Computed values

Task: estimate the GGA-PBEsol result for tetragonal GaBP2 in P-4m2 (remark: doubtful: the gap is so narrow that the bands may be inverted).
Answer: orientationally averaged effective hole mass (harmonic average) 0.237 m0

Q: What does GGA-PBEsol give for monoclinic NbVWO8 in Cm?
A: The orientationally averaged effective hole mass (harmonic average) is 2.166 m0.